Within transition-state theory on RPBE//r²SCAN+rVV10, the etch step (*NH)SiF(CH3)2 + HF(g) + H2O(g) → *NH2 + H2O(g) + SiF2(CH3)2(g) (HF breaking the last Si-N back bond, with H2O as the proton's relay) on α-cristobalite SiO2(101) with 4.9 single silanols per nm² (1.63 nm² cell) (remark: r2SCAN+rVV10 missed its lab check on barriers; a higher saddle may lie on the way) is found to have a common logarithm of the rate coefficient in s⁻¹ for crossing the barrier from the adsorbed state at 25 °C of -5.2, a common logarithm of the rate coefficient in s⁻¹ for crossing the barrier from the adsorbed state at 250 °C of 2.3 and a common logarithm of the rate coefficient in s⁻¹ for crossing the barrier from the adsorbed state at 600 °C of 6.2.
Within transition-state theory on RPBE//r²SCAN+rVV10, the etch step (*N)2(*NH)GeF + HF(g) + H2O(g) → (*N)2GeF2···*NH2 + H2O(g) (HF adding across the Ge-N back bond (to *NH), with H2O as the proton's relay; Ge in place of the reacting Si atom) on (0001) face of beta-Si<sub>3</sub>N<sub>4</sub> carrying 6.0 NH<sub>2</sub> and 6.0 NH groups per square nanometer (1.50 nm² supercell) (remark: r2SCAN+rVV10 missed its lab check on barriers; a proton is already shared or passed in the adsorbed state) is found to have a common logarithm of the rate coefficient in s⁻¹ for crossing the barrier from the adsorbed state at 25 °C of -10.1, a common logarithm of the rate coefficient in s⁻¹ for crossing the barrier from the adsorbed state at 250 °C of -0.7 and a common logarithm of the rate coefficient in s⁻¹ for crossing the barrier from the adsorbed state at 600 °C of 4.3.
The reaction CH2* → CH* + H* (decomposition of an adsorbed fragment; the group's H moves to a surface Ge atom that is two bonds from its site) bridging the two atoms of one dimer (Ge and Ge) on otherwise clean Si(001)-2×1, with its top layer of Ge (2.36 nm² cell) was studied in transition-state theory on rev-vdW-DF2//r²SCAN+rVV10 (remark: r2SCAN+rVV10 missed its lab check on barriers), where its decadic logarithm of the unimolecular rate constant in s⁻¹ for barrier crossing at 400 °C equals -4.6, its decadic logarithm of the unimolecular rate constant in s⁻¹ for barrier crossing at 600 °C equals -0.5, its decadic logarithm of the unimolecular rate constant in s⁻¹ for barrier crossing at 800 °C equals 2.1 and its decadic logarithm of the unimolecular rate constant in s⁻¹ for barrier crossing at 1000 °C equals 3.9.
The reaction Si-H* + Al(iBu)3 → Si-Al(iBu)2* + isobutane (ligand exchange on a hydrogen-ended surface) on H-saturated Si(100)-2×1 (two H per dimer, one on each Si) (1.18 nm² surface cell) was studied in transition-state theory on HSE06-D3(BJ)//r²SCAN+rVV10 with a ωB97M-V cluster correction (remark: not checked against measurements; crowded by its periodic images), where its common logarithm of the rate coefficient in s⁻¹ for reaction from the adsorbed state at T = 100 °C equals -4.2, its common logarithm of the rate coefficient in s⁻¹ for reaction from the adsorbed state at T = 200 °C equals -0.6, its common logarithm of the rate coefficient in s⁻¹ for reaction from the adsorbed state at T = 300 °C equals 1.7 and its common logarithm of the rate coefficient in s⁻¹ for reaction from the adsorbed state at T = 400 °C equals 3.4.
The reaction GaCH3* → Ga* + CH3* (decomposition of an adsorbed fragment; the group's CH3 moves to a surface Ge atom that is two bonds from its site) bridging the two atoms of one dimer (Ge and Ge) on otherwise clean germanium (001)-(2×1) surface (surface cell area 2.56 nm²) was studied in transition-state theory on r²SCAN+rVV10 (remark: this method missed its lab check on barriers; the surface rearranged as it relaxed), where its lg(k/s⁻¹), path start → TS, at 300 °C equals 4.3, its lg(k/s⁻¹), path start → TS, at 400 °C equals 5.5 and its lg(k/s⁻¹), path start → TS, at 500 °C equals 6.4.